Computed values

formula & symmetry & method & remark & ω$_{max}$(Γ) [cm⁻¹] \\
\hline
K$_2$Zn$_3$P$_2$I$_2$ & Ima2 & PET-OMAD-S (machine-learned potential) & doubtful; without LO-TO splitting & 426 \\